DFT results

We ran mBJ on ordered MgS₀.₂₅Se₀.₅Te₀.₂₅ [C2] and found that its median energy of optical transitions is 6.960 eV.
When Cs₅AuO₂Te [P4/mmm] (-1.5% uniaxial strain along [001]) is calculated with SCAN+rVV10, the median energy of optical transitions is 6.006 eV.
We ran GGA-PBEsol on TiSe₂ [Pbcn] (on the lattice of PbSe2) and found that its median energy of optical transitions is 1.665 eV.
When Sr₂BiSbO₆ [R3̄] (on the lattice of Ca2BiSbO6) is calculated with MS2, the median energy of optical transitions is 7.426 eV.
We ran GGA-PBEsol on YInTa₂O₈ [P2] and found that its median energy of optical transitions is 7.804 eV.
When K₃SF [Pm3̄m] is calculated with TM, the median energy of optical transitions is 5.867 eV.
We ran r2SCAN meta-GGA on PbTiO₃ [R3̄c] and found that its median energy of optical transitions is 5.712 eV.
When CsAlSe₂ [Immm] (at 8 GPa) is calculated with DFT-LDA, the median energy of optical transitions is 6.059 eV.